Computed values

step in which adsorbed NH<sub>2</sub> and adsorbed O react to give adsorbed NH and adsorbed OH on Mo(111)
functional: r2SCAN+rVV10//rev-vdW-DF2
remark: the same calculation in rev-vdW-DF2 missed its lab check
reaction barrier referenced to the separately adsorbed reactants: 0.83 eV